First-principles data

## [TeCl4(H2O)2]⁰(aq), octahedral structure, 2S + 1 = 1
B3LYP-D4/C-PCM with 12 explicit outer waters results
mean bond length from Te to Cl: 2.527 Å
mean bond length from Te to water: 2.437 Å
number of hydrogen bonds donated to the outer waters: 4
number of hydrogen bonds accepted from the outer waters: 5